DFT results

crystal, space group, theory, refractive index at 589 nm (E ⊥ c), index of refraction for c-polarized light (589 nm)
hexagonal Fe₂(SeO₃)₃ (ferric selenite), P6₃/m, r2SCAN+U shifted to the HSE06 gap, 1.99, 2.12